formula	symmetry	functional	calculated band gap E_g [eV]
Zn3K2Cl8	C2/m	HSE06 hybrid DFT	5.69
VFeTl2F6	I4/mmm	HSE06 hybrid DFT	2.37
NiBiF5	C2/c	HSE06 hybrid DFT	5.48
PbNa2I4	Cmmm	HSE06 hybrid DFT	3.57
Mo2NaCs3S8	P-3m1	HSE06 hybrid DFT	2.45
RbTlMgI4	P21/m	r²SCAN+rVV10	4.03
Mo3In2O12	Pbcn	HSE06 hybrid DFT	5.50
PtCaF6	C2/m	HSE06 hybrid DFT	4.87
Ga2HgI2	R-3m	HSE06 hybrid DFT	0.58
La[B(OH)4](SO4)·H2O	P-1	r²SCAN+rVV10	5.76
EuAu2(SO4)4	C2/m	HSE06 hybrid DFT	0.09
BaLaAgO3	P21/m	HSE06 hybrid DFT	4.08
Na2CaMoF8	Pmmm	r²SCAN+U	3.04
V2FeAgO7	P-1	HSE06 hybrid DFT	2.71
Rb6Si10O23	Amm2	HSE06 hybrid DFT	6.08
Zn12Cu5Ba2	R-3m	r2SCAN meta-GGA	0.00
Eu3Ge2As4	P21/c	r²SCAN+rVV10	0.00
Sc6SbO12	R-3	r2SCAN meta-GGA	0.00
PuCuSrSe4	P2_1/m	r2SCAN meta-GGA	0.00
PuLiRb2Cl6	Fm-3m	HSE06 hybrid DFT	3.71
Sr6BiAlB6O18	R-3	HSE06 hybrid DFT	5.56
Ca5N2S2	C2/m	r2SCAN meta-GGA	1.85
CmHO	F-43m	HSE06 hybrid DFT	3.62
SnCoTcHf	F-43m	HSE06 hybrid DFT	0.33